Mo(110) slab with a p(2×1) array of O adatoms in threefold-coordinated hollows (½ monolayer), surface Mo atom (bonded to O and 10 Mo, and to C of the adsorbate; 1.0 Å below the adsorbate-free surface's top heavy atom) beside intact adsorbed MgCp2, coverage 0.89 per nm²; r2SCAN on r2SCAN+rVV10 geometries (remark: partly dissociated, with a bond stretched by over 18%); ground-state Bader charge of Mo: 0.50 e; Bader charge of Mo with the core hole (hole charge included): 0.06 e